Calculated properties

HSE06 hybrid DFT gives Ti5Pt3Ni2Ge5 (C2, #5) a shortest distance from Ni to its first shell of neighbours of 2.450 Å and a longest distance from Ni to its first shell of neighbours of 2.473 Å. GGA-PBEsol predicts that Fe7Ni3 (C2/m, #12) has a shortest distance from Ni to its first shell of neighbours of 2.443 Å and a longest distance from Ni to its first shell of neighbours of 2.525 Å. GGA-PBEsol predicts that IrCo2Ni8 (C2/m) has a shortest distance from Ni to its first shell of neighbours of 2.412 Å and a longest distance from Ni to its first shell of neighbours of 2.551 Å. r2SCAN meta-GGA predicts that HfTi2PdNi3P4 (Pm, #6) has a shortest distance from Ni to its first shell of neighbours of 2.226 Å and a longest distance from Ni to its first shell of neighbours of 2.887 Å. r2SCAN meta-GGA gives Ni2AgCu2Al5 (C2/m, #12) a shortest distance from Ni to its first shell of neighbours of 2.380 Å and a longest distance from Ni to its first shell of neighbours of 2.765 Å. r2SCAN meta-GGA predicts that IrNiCu2 (C2/m, #12) has a shortest distance from Ni to its first shell of neighbours of 2.545 Å and a longest distance from Ni to its first shell of neighbours of 2.602 Å. r2SCAN meta-GGA gives AlNi (C2/m) a shortest distance from Ni to its first shell of neighbours of 2.361 Å and a longest distance from Ni to its first shell of neighbours of 2.804 Å. r2SCAN meta-GGA gives Hf2Co3Ni4 (C2/m, #12) a shortest distance from Ni to its first shell of neighbours of 2.373 Å and a longest distance from Ni to its first shell of neighbours of 2.742 Å. GGA-PBEsol gives NiRh7Pd2 (C2, #5) a shortest distance from Ni to its first shell of neighbours of 2.605 Å and a longest distance from Ni to its first shell of neighbours of 2.671 Å. r2SCAN meta-GGA predicts that NiAgCu2 (P2/m, #10) has a shortest distance from Ni to its first shell of neighbours of 2.603 Å and a longest distance from Ni to its first shell of neighbours of 2.667 Å.